Computed values

With DFT (PBE), we obtain for chalcopyrite CuInSe2 (space group I-42d) (remark: doubtful: it includes the strain energy of another functional's geometry) a formation enthalpy of -0.43 eV atom⁻¹. Experimentally, it has a formation enthalpy of -200 kJ/mol, or -0.52 eV/atom.

Calculations on Cl substituting for Se in Ni2TlSe2 (space group I4/mmm) (1 in 10) with DFT (PBEsol) yield an electronic density of states near the Fermi level (within about 0.4 eV) of 0.686 states/eV per atom.

With DFT (r2SCAN), we obtain for the neutral Ge vacancy (next to 1 C) in Si6Ge3CSn2 (space group P1) (36-atom cell) a calculated highest occupied to lowest unoccupied eigenvalue gap of 0.000 eV.

With hybrid DFT (HSE06), we obtain for B substituting for C in a sheet of C (1 in 32) (remark: doubtful) a net spin magnetization integrated over the cell of 1 μ_B.